* LaMgN3 (lanthanum magnesium nitride) (P-1): r²SCAN 44 component of the elastic stiffness tensor in Voigt notation 39.0 GPa, 55 component of the elastic stiffness tensor in Voigt notation 71.3 GPa, 66 component of the elastic stiffness tensor in Voigt notation 61.0 GPa, 14 component of the elastic stiffness tensor in Voigt notation -5.0 GPa, 15 component of the elastic stiffness tensor in Voigt notation -10.3 GPa, 16 component of the elastic stiffness tensor in Voigt notation -2.7 GPa
* Y2AuSi2 (yttrium gold silicide) (C2/m): r²SCAN 11 component of the elastic stiffness tensor in Voigt notation 174 GPa, 12 component of the elastic stiffness tensor in Voigt notation 75.5 GPa, 13 component of the elastic stiffness tensor in Voigt notation 55.0 GPa, 22 component of the elastic stiffness tensor in Voigt notation 184 GPa, 23 component of the elastic stiffness tensor in Voigt notation 58.4 GPa, 33 component of the elastic stiffness tensor in Voigt notation 179 GPa
* PbCl2-type barium bromide: r²SCAN+rVV10 11 component of the elastic stiffness tensor in Voigt notation 43.1 GPa, 12 component of the elastic stiffness tensor in Voigt notation 23.6 GPa, 13 component of the elastic stiffness tensor in Voigt notation 20.6 GPa, 22 component of the elastic stiffness tensor in Voigt notation 41.7 GPa, 23 component of the elastic stiffness tensor in Voigt notation 25.4 GPa, 33 component of the elastic stiffness tensor in Voigt notation 54.9 GPa
* La4PtAu intermetallic (P21/m): r²SCAN 11 component of the elastic stiffness tensor in Voigt notation 59.3 GPa, 12 component of the elastic stiffness tensor in Voigt notation 24.5 GPa, 13 component of the elastic stiffness tensor in Voigt notation 36.5 GPa, 22 component of the elastic stiffness tensor in Voigt notation 50.9 GPa, 23 component of the elastic stiffness tensor in Voigt notation 25.0 GPa, 33 component of the elastic stiffness tensor in Voigt notation 90.9 GPa